Computed values

Calculations on Re diffusion by exchange with a vacancy in NbC (niobium carbide) in Fm-3m, no. 225 (substituting for Nb, as a complex with a vacant Nb site) with r²SCAN yield a Bader charge of Re (at the transition state) of 1.09 e, a magnetic moment of Re (at the transition state) of 0 μB, a relaxation volume (at the transition state) of 3.4 Å³ and a shortest Re-C distance (at the transition state) of 2.00 Å.

Calculations on the Re_i defect in W2C (ditungsten carbide) in P-31m, no. 162 with r²SCAN yield a Bader charge of Re of 0.17 e, a magnetic moment of Re of 0 μB, a relaxation volume of 16.1 Å³, a shortest Re-C distance of 2.14 Å and a shortest Re-W distance of 2.38 Å.

With r²SCAN, we obtain for an added Re atom in IrO2 (iridium oxide) in P4_2/mnm, no. 136 (occupying an Ir site after displacing its Ir atom) a Bader charge of Re of 2.33 e, a magnetic moment of Re of 0.74 μB, a relaxation volume of 15.7 Å³, a shortest Re-O distance of 1.88 Å and a shortest Re-Ir distance of 2.41 Å.

Calculations on Re on Hf's site in HfB2 in P6/mmm with r²SCAN yield a Bader charge of Re of 0.48 e, a magnetic moment of Re of 0 μB, a relaxation volume of -4.8 Å³, a shortest Re-B distance of 2.49 Å and a shortest Re-Hf distance of 3.13 Å.